Calculations on F interstitial at the (103)[010] symmetric tilt GB in C11b MoSi₂ (Γ = 1/0.99 atoms/nm²) with DFT (r2SCAN) (remark: not checked against measurements) yield a free-surface segregation energy of an interstitial solute in bulk MoSi₂, solute at its post-cleavage position without relocation (negative if favourable) of -6.03 eV.